Calculated properties

A surface O atom (bonded to 3 Zr, and to Si of the adsorbate; 0.4 Å below the adsorbate-free surface's top heavy atom) beside intact adsorbed Si(OEt)4 on pristine monoclinic ZrO2(-111) (coverage 0.75 per nm²) was studied in r2SCAN ΔSCF on r2SCAN+rVV10 geometries (remark: its lab check passed, but had no case like this), where its core-level O 1s binding energy (from the vacuum level of the adsorbate-free surface, calibrated to one measured line) equals 535.91 eV, its core-level O 1s binding-energy shift (relative to the substrate's own line) equals 0.76 eV, its initial-state part of the O 1s shift (relative to the substrate's own line) equals 0.19 eV and its final-state (screening) part of the O 1s shift (relative to the substrate's own line) equals 0.57 eV.

Within LAK on r2SCAN geometries, an O atom (bonded to 3 In and 1 Ga at 1.95 to 2.35 Å) in amorphous oxide of In and Ga in the atomic ratio 3:1 (defect-free, quenched sample 8) (remark: such values missed their lab check; a learned potential made the glass) is found to have a quadrupole coupling C_Q of ¹⁷O of -1.51 MHz.

Within binary-encounter-Bethe (BEB) theory on G0W0 levels//ωB97X-D3(BJ), gaseous PH(NH2) (name: amidohydridophosphorus) (remark: not checked against measurements; a structure keeps a stray imaginary mode) is found to have a total electron-impact ionization cross section at 50 eV of 7.08 Å², a total electron-impact ionization cross section at 70 eV of 7.22 Å², a total electron-impact ionization cross section at 100 eV of 6.81 Å², a total electron-impact ionization cross section at 200 eV of 5.18 Å², a total electron-impact ionization cross section at 500 eV of 2.95 Å² and a total electron-impact ionization cross section at 1000 eV of 1.76 Å².

Within rev-vdW-DF2//r2SCAN+rVV10, the etch step H(g) → H (on its neighbour C), with the surface's C-C parted (the first reaction of H• near the C-C back bond of (*C)2(*CH)CH) on diamond(100)(2×1) with each dimer atom capped by one H (1.01 nm² cell) (remark: not checked against measurements) is found to have an adsorption energy before reaction (negative if bound) of -0.10 eV and a reaction energy (from the separated reactants to the product) of 0.58 eV.

Within harmonic transition-state theory on optB88-vdW//rev-vdW-DF2, the reaction CoCp(CO)2* → Co(CO)2* + (Cp)* on Co(0001) (remark: the same calculation in rev-vdW-DF2 missed its lab check on barriers; the path may rise further; only an estimate, as no saddle converged) is found to have a log10 of the forward rate constant in s⁻¹ (200 °C) of 0.5, a log10 of the forward rate constant in s⁻¹ (300 °C) of 2.7, a log10 of the forward rate constant in s⁻¹ (400 °C) of 4.3, a log10 of the backward rate constant in s⁻¹ (300 °C, per site at unit coverages) of 1.1 and a log10 of the reaction probability per collision from the gas (300 °C) of 0.0.

Within r2SCAN on r2SCAN+rVV10 geometries, a surface O atom (bonded to 3 Al; 2.4 Å below the adsorbate-free surface's top heavy atom) beside reacted HfCl4 (split into Cl3Hf (on F) and Cl (on Al)) on fluorinated α-Al2O3(1-102) bearing 8.2 terminal F and 8.2 bridging F per nm² (coverage 0.82 per nm²) (remark: the surface is metastable, as it has a lower form; other products may be lower) is found to have a Bader charge of O (ground state) of -1.62 e and a Bader charge of O (with the core hole, counting its charge) of -0.90 e.

The band of the antisymmetric Mo-O stretch of O bonded to Hf and Mo (one mode per cell) at the reacting site after the step O-H* + MoO2Cl2 → O-MoO2Cl* + HCl on amorphous HfO2 slab bearing 6.7 OH per square nanometer of surface (1.2 nm² cell) was studied in DFT-PBEsol (remark: not checked against measurements; one small patch, and a learned potential made the glass; the product may have lower forms), where its infrared intensity (per cell, field normal to the surface) equals 8.8 km/mol.

Within binary-encounter-Bethe (BEB) theory on G0W0 levels//ωB97X-D3(BJ), gaseous ZrOBr2 (name: dibromooxozirconium) (remark: not checked against measurements) is found to have an electron-impact ionization rate coefficient (Maxwellian electrons, kT = 2 eV) of 3.8e-16 m³/s, an electron-impact ionization rate coefficient (Maxwellian electrons, kT = 3 eV) of 3.4e-15 m³/s, an electron-impact ionization rate coefficient (Maxwellian electrons, kT = 5 eV) of 2.2e-14 m³/s and an electron-impact ionization rate coefficient (Maxwellian electrons, kT = 10 eV) of 1.1e-13 m³/s.

Li_Al in ordered Ga0.125Al0.875N (Cm) (an ordered alloy, on the 2a site with 4 N neighbours at a mean 1.90 Å) was studied in hybrid DFT (HSE06), where its distance from the Li atom to its nearest neighbour, N (charge -2) equals 2.02 Å and its displacement of the Li atom from the lattice site (charge -2) equals 0.01 Å.

Within HSE06 on r2SCAN geometries, an O atom (bonded to 4 In; 2.88 Å from the defect) at an O vacancy holding two H (charge +2; as one H on metal and a hydroxyl; the missing O was bonded to 3 In; nearest metals In at 1.9 Å, In at 2.2 Å, In at 2.7 Å, In at 3.1 Å and In at 3.3 Å) in amorphous In-Zn oxide (In:Zn = 5:1) (remark: such values missed their lab check; a learned potential made the glass; the sign means little, as η is near 1) is found to have a quadrupole coupling C_Q of ¹⁷O of 2.48 MHz.

Within r2SCAN+rVV10, an antiparallel bilayer of Bi2SeTe2 sliding from AbCaB CbAcB to AbCaB AcBaC stacking (sites lettered from the bottom, anions in capitals) (remark: not checked against measurements) is found to have an energy of a shear domain wall (Frenkel-Kontorova model) of 0.832 eV/nm, an energy of a tensile domain wall (Frenkel-Kontorova model) of 1.356 eV/nm and a width of a tensile domain wall (Frenkel-Kontorova model) of 6.29 nm.

Within PBEsol on r2SCAN geometries, an extra Li atom in amorphous TeO2 (Fermi level at mid-gap) (remark: not checked against measurements; a learned potential made the glass) is found to have a most stable charge state of 1 e.

Within HSE06-D3(BJ)//r2SCAN+rVV10, the reaction O-H* + ZrCp(NMe2)3 → O-Zr(C5H5)(NMe2)2* + HNMe2 (first ligand exchange) on α-cristobalite SiO2(101) with 4.9 single silanols per nm² (1.63 nm² cell) (remark: r2SCAN+rVV10 missed its lab check on barriers; a barrierless path may exist; a higher saddle may lie on the way; the saddle covers only a later part of the step; the saddle covers only part of the step) is found to have a reverse barrier (from the adsorbed products) of 0.31 eV.

Within DD-PBE0, As substituting for Si at the Σ9 (221)[1-10] symmetric tilt grain boundary in diamond-cubic Si (charge +1, one solute atom per 1.33 nm²) (remark: not checked against measurements; no finite-size charge correction) is found to have a segregation energy from a substitutional site in bulk Si (negative if bound) (most stable site) of -0.12 eV.

B_O in Si2ON2 (Cmc2_1) was studied in G0W0@r2SCAN + r2SCAN relaxation energies (remark: an unsure finite-size correction; the host's gap may be too narrow; not converged with the cell's size; not checked against measurements), where its transition level above valence band (-2/-3) equals 6.75 eV.

Within DFT (r2SCAN), ordered Ga-for-Cu substitution (1 per 16 Cu sites) in Cu (Fm-3m) (neutral Cu15Ga cell of symmetry Im-3m, in tension along [110], other stresses relaxed) is found to have a transverse strain (along [001], at 1% tensile strain) of -0.8 %, a transverse strain (along [001], at 2.5% tensile strain) of -2.2 %, a transverse strain (along [001], at 5% tensile strain) of -4.6 %, a transverse strain (along [001], at 6.2% tensile strain) of -5.9 %, a transverse strain (along [001], at 6.9% tensile strain) of -6.7 % and a transverse strain (along [001], at 7.5% tensile strain) of -7.3 %.

the transition state of the gas-phase silylation BBr3 + SiHCl3 → BBr2SiCl3 + HBr (singlet path) was studied in ωB97X-D3(BJ), where its magnitude of the imaginary frequency equals 692 cm-1, its B-H distance (additional bond between the two reactants) equals 1.42 Å, its B-H Mayer bond order (additional bond between the two reactants) equals 0.23 and its total Hirshfeld charge on the first reactant's atoms equals -0.10 e.

Within rev-vdW-DF2, the reaction Ta(CH3)3Cl2* → Ta(CH2)(CH3)2Cl2* + H* on Si-terminated TaSi2(10-12) precovered with 7.9 Cl per nm² (1.53 nm² cell) (remark: the surface itself rearranges; counts from the reactant's rearranged layer; the top may be too high, as its layer is in a higher form than the reactant's; may include a further rebuilding of the surface) is found to have a C-H distance in the transition state (breaking bond) of 1.57 Å, a magnitude of the transition state's imaginary frequency (rigid slab) of 1363 cm-1, a net Bader charge on the adsorbate in the transition state of -0.56 e and a zero-point correction to the forward barrier of -0.17 eV.

the aqueous cleavage of the Si-N bond of Si(NH2)3-NH2 (a cluster model of silicon nitride) by H3PO4 (2 further explicit waters, etchant at 1 mol/L, associative path) was studied in PBE0-D3(BJ)/SMD//B3LYP-D4 (remark: this method missed its lab check), where its Gibbs energy of the reactant complex relative to the separated reactants (25 °C) equals -35.6 kJ/mol, its Gibbs energy of the first transition state relative to the separated reactants (Si-O forms and H transfer, 25 °C) equals -11.3 kJ/mol, its Gibbs energy of the intermediate relative to the separated reactants (adduct, 25 °C) equals -94.8 kJ/mol, its Gibbs energy of the second transition state relative to the separated reactants (Si-N breaks, 25 °C) equals -45.2 kJ/mol and its Gibbs energy of the product complex relative to the separated reactants (25 °C) equals -137.4 kJ/mol.

CoCp2 adsorbed on hydroxylated wurtzite ZnO(0001), with 5.6 bridging OH per nm² (coverage 0.92 per nm², intact) was studied in RPBE-D3//r2SCAN+rVV10 (remark: not checked against measurements; the slab has an unscreened polarization field; at best metastable, as a reacted form is lower in r2SCAN+rVV10), where its adsorption energy (negative if bound) equals -0.81 eV.

The etch step (*N)2(*NH)Si(OH) + HF(g) + NH3(g) → (*N)2(*NH)SiF + H2O(g) + NH3(g) (HF replacing OH, with NH3 as the proton's relay) on β-phase Si3N4 (0001) surface functionalized with OH at 6.0 groups/nm² and NH at 6.0 groups/nm² (1.50 nm² cell) was studied in RPBE//r2SCAN+rVV10 (remark: r2SCAN+rVV10 missed its lab check on barriers; a higher saddle may lie on the way; a lower path may exist; the saddle covers only a later part of the step; the surface is metastable, as it has a lower form), where its transition-state energy (relative to the separated reactants) equals 0.74 eV.

Within DFT (LDA), a single CuInP2S6-type layer of CuGaP2Se6 (in a form with no polar shift, on its own relaxed lattice) (remark: not checked against measurements) is found to have an energy relative to the polar form of -14.33 meV per 10-atom cell.

Within RPBE//rev-vdW-DF2, the elementary step HCOOH* → HCOO* + H* on O-covered Ru(10-15) with 8.9 preadsorbed O atoms per nm² (1.35 nm² cell) (remark: not checked against measurements; the search may have missed a lower arrangement of the layer) is found to have a reaction energy (each species adsorbed separately) of 0.05 eV.

Ni migration by the vacancy mechanism in ScAl (Pm-3m) (on Sc's site, paired with a vacancy of Sc) was studied in optB86b-vdW on r2SCAN geometries (remark: the same calculation in r2SCAN missed its lab check; the whole cell distorts, so it may depend on the cell's size; may not be converged with the cell's size; an upper bound), where its activation energy of diffusion at a fixed vacancy concentration equals 1.62 eV.

Within DD-r2SCAN, V_O in periclase (MgO) (net spin 0 μB at charge +2 and 1 μB at charge +1) (remark: such values missed their lab check) is found to have a vertical emission energy if radiative (electron capture at charge +2) of 3.67 eV, a vertical photoionization energy (electron release from charge +1) of 6.30 eV, a vertical emission energy if radiative (hole capture at charge +1) of 2.32 eV and a vertical photoionization energy (hole release from charge +2) of 4.95 eV.

Within r2SCAN on r2SCAN+rVV10 geometries, one NH3 molecule in amorphous Si40O70 (SiOₓ, x = 1.75) (at one cell's bottleneck, in a ring of 8 Si and 7 O atoms, centred 2.39 Å from the nearest atom of the undisturbed glass, closest contact H to O 1.98 Å) (remark: not checked against measurements; the glass is a bond-switching model) is found to have a barrier to permeation (highest point of the easiest path through the glass, relative to the free gas) of 0.45 eV and a barrier to diffusion (highest point of the easiest path through the glass, relative to the lowest site) of 0.87 eV.

Within r2SCAN+rVV10, a single Zn adatom on Mo(100) (remark: this method missed its lab check on barriers; the slab's magnetism may be an artefact) is found to have a hopping diffusion barrier in the easiest direction of 0.770 eV, a hopping diffusion barrier in the second easiest direction of 0.895 eV and a barrier for exchange with a surface atom of 1.431 eV.

Within HSE06+D3(BJ), interstitial H near the interface of amorphous Al2O3 on SnO(001) (5.3 Å into the SnO from interface 2, bonded to 1 O at charge +1, bonded to 2 Sn at charge -1) (remark: one site in one model; one charge is only metastable; this method missed its lab check) is found to have a transition level above valence band of amorphous Al2O3 (+1/-1) of 3.77 eV and a transition level below conduction band of amorphous Al2O3 (+1/-1) of 1.67 eV.

ZnTe:Br (F-43m, [Br] = 1.1×10²¹ cm⁻³, 6.25% of the Te sublattice) (periodic array of neutral dopants, at the undoped r2SCAN+rVV10 lattice, no spin-orbit coupling) was studied in TASK on r2SCAN geometries (remark: the same calculation in HSE06 missed its lab check; the band is ill-defined at some k-points; the mass is rough, as the band is strongly mixed; the sampled k-points may miss some valleys), where its optical effective mass of the electrons equals 0.334 m_e and its unscreened plasma energy equals 2.14 eV.

An O atom (neighbours Ga at 1.84 Å (which has 4 O), In at 2.18 Å (6 O), In at 2.26 Å (5 O); 2.58 Å from the defect) at interstitial H (charge -1; as H on metal; nearest metals Ga at 1.6 Å, In at 2.5 Å, In at 2.8 Å, In at 3.0 Å and Ga at 3.2 Å) in amorphous oxide of In and Ga in the atomic ratio 2:1 was studied in LAK on r2SCAN geometries (remark: such values missed their lab check; a learned potential made the glass; usually not the lowest form at this charge), where its quadrupole coupling C_Q of ¹⁷O equals 3.95 MHz and its field-gradient asymmetry η equals 0.27.

the F-decorated V_O near the interface of SiO2 on the polar faces of 4H-polytype SiC (2.6 Å into the amorphous SiO2 from interface 1, the Si face, (0001), of 4H-SiC against SiO2) was studied in HISS (remark: one site in one model; shallow levels aren't counted; the passivant doesn't stay bonded at the defect; a nearby site is lower; a lower state of another sort isn't counted), where its stable charge with the Fermi level at the VBM of 4H-SiC equals 1 e and its stable charge with the Fermi level at the CBM of 4H-SiC equals -1 e.

the intermediate in the aqueous cleavage of the Si-N bond of Si(NH2)2(OH)-NHSiH3 (a cluster model of silicon nitride) by F⁻ (no further explicit waters, etchant at 1 mol/L, associative path; at this point: adduct) was studied in B3LYP-D4/C-PCM, where its Si-N distance (bond to the leaving group) equals 1.766 Å, its Si-F distance (new bond) equals 1.805 Å and its angle between the new bond and the bond to the leaving group equals 86 degrees.